DFT results

[PBEsol] NbMoCN in P-6m2, superlattice, 4/4 stacking: density of states within about 0.4 eV of the Fermi level = 0.510 states/eV per atom